Simulation summary

Q: What does r2SCAN+rVV10 give for RbPtPaSe3 in Cmcm?
A: The electron effective mass is 12.00 mₑ.